Calculated properties

* NbPdCu$_4$ [F$\bar{4}$3m]: r²SCAN E$_f$ -0.10 eV per atom
* CoPtAl2 [P4/mmm]: r²SCAN σ$_{abs}$/V for a small spherical nanoparticle in water at λ = 400–700 nm 20 μm²/μm³, σ$_{abs}$/V for a small spherical nanoparticle in water at λ = 700–1350 nm 8.7 μm²/μm³